KCsO in F-43m, No. 216, under biaxial strain of +0.8% in the (111) plane | MACE-MPA-0 (machine-learned potential) | energy relative to the unstrained structure -0.204 meV atom⁻¹ | mean in-plane normal stress in the tension-positive convention -0.109 GPa
tungsten mononitride in P6_3/mmc, No. 194, ε_biax = -4.5% in the (0001) plane, all other strains zero | PET-OMat-S (machine-learned potential) | energy relative to the unstrained structure 130.2 meV atom⁻¹ | mean in-plane normal stress in the tension-positive convention -50.11 GPa